DFT results

At the RPBE//rev-vdW-DF2 level, NH2NH(ads) on Cl-precovered Mo(110) with an Cl areal density of 5.3 × 10^14 cm⁻² (1.12 nm² cell) (remark: the same calculation in rev-vdW-DF2 missed its lab check on clean surfaces; the layer rearranges into a higher form than its reference, and a lower one may exist) shows a formation energy w.r.t. NH3(g) + H2(g) of 1.12 eV and a ΔE_ads relative to the clean surface (positive = weaker adsorption) of 0.56 eV.
At the ωB97M-V//ωB97X-D3(BJ) level, gaseous SiH2CH2 (remark: not checked against measurements) shows a first adiabatic ionization energy of 8.61 eV.
At the optB88-vdW//rev-vdW-DF2 level, CHCHCHCHCCHC(a) → CCHCHCHCCHC(a) + H(a) on the Ru(10-11) facet (remark: the same calculation in rev-vdW-DF2 missed its lab check) shows an Ea from the adsorbed reactant of 0.32 eV.
At the DFT (r2SCAN) level, an ordered alloy with C on 1 of 8 Si sites in Si in Fd-3m (neutral Si7C cell of symmetry P-43m, in shear on (111) along [11-2], other stresses relaxed) shows a Si–Si distance for the most elongated Si–Si neighbor pair under 17.5% shear strain of 2.391 Å, a Si–Si distance for the most elongated Si–Si neighbor pair under 21% shear strain of 2.411 Å, a Si–Si distance for the most elongated Si–Si neighbor pair under 24.5% shear strain of 2.433 Å, a Si–Si distance for the most elongated Si–Si neighbor pair under 26.5% shear strain of 2.446 Å, a Si–Si distance for the most elongated Si–Si neighbor pair under 28% shear strain of 2.456 Å and a Si–Si distance for the most elongated Si–Si neighbor pair under 31.5% shear strain of 2.480 Å.
According to LAK on r2SCAN geometries, an O atom (bonded to 2 In and 1 Zn at 1.89 to 2.23 Å) in low-density amorphous InGaZnO4 (4.75 g/cm³) (defect-free, quenched sample 6) (remark: such values missed their lab check; a learned potential made the glass) has a C_Q (e²qQ/h) of ¹⁷O of 4.83 MHz.
According to DFT (r2SCAN), the nitrogen-on-oxygen substitutional defect in amorphous indium-gallium-zinc oxide (In:Ga:Zn molar ratio of 2:3:1) (charge -1, as a nitride ion, with N bonded to Ga at 1.93 Å, Ga at 1.96 Å, In at 2.18 Å, In at 2.24 Å) (remark: a learned potential made the glass) has a harmonic frequency of the defect's highest localized mode with the host clamped of 635 cm⁻¹ and a Bader effective charge of that N of -1.58 e.
At the DFT (r2SCAN) level, an extra Li atom in amorphous sp²-bonded BN (charge +1, mean over cells) (remark: the glass is a bond-switching model) shows a Bader charge of Li at the transition state of migration of 0.92 e, a M_tot at the migration TS of 0 Bohr magnetons, a nearest-neighbour distance of Li at the migration saddle point of 2.18 Å and an elastic strain energy of the glass network at the migration transition state of -0.66 eV.
According to PBEsol + Landauer transport, the fcc Cu(111) / Ti-terminated Mn5Si3-type Ti5Si3(10-10) junction (listed from the bottom up, matched at 20:3 surface cells, strained by up to 1.8%, each crystal's close-packed rows turned from the last one's by 3°) (remark: the same calculation in r2SCAN missed its lab check on sharp joins of pure metals; an idealized interface; its magnetic state is unsure) has a specific resistance, ↑ spin channel only of 6.21 fΩ m² and a spin-down resistance-area product of 6.21 fΩ m².